Calculated properties

rhombohedral ZnSnF<sub>6</sub>(01-12)/rhombohedral BiAlO<sub>3</sub>(11-20) was studied in r²SCAN+rVV10 with HSE06 band edges, where its conduction band offset ΔE<sub>c</sub> (positive if lower in the substrate) equals -0.37 eV.
Within r2SCAN, Ba2FeRhO6 [Fm-3m] is found to have a Weiss temperature θ<sub>W</sub> of 50 K.
Within r²SCAN + SOC, Rh<sub>2</sub>CoTi<sub>3</sub> [P4/mmm] is found to have a magneto-crystalline anisotropy energy density K<sub>MCA</sub> of -0.031 MJ/m³ and a magnetic anisotropy energy (MAE) of -0.017 meV per magnetic atom.
AgSO<sub>4</sub> [P-1] (at 300 K) was studied in r2SCAN, where its wavenumber below which modes carry 90% of the heat in a polycrystal with 100 nm grains equals 215 1/cm.